Calculated properties

crystal; system; method; remark; Et − Ev (0/-1), 4H-SiC [eV]
carbon vacancy near the interface of SiO₂ with the two polar faces of 4H-SiC in model 3; in 4H-SiC, 1.2 Å from Si-face SiO₂/4H-SiC(0001) interface 1, site coordinated by 4 Si; r2SCAN; "one site in one model; the same calculation in HSE06 missed its lab check"; 2.32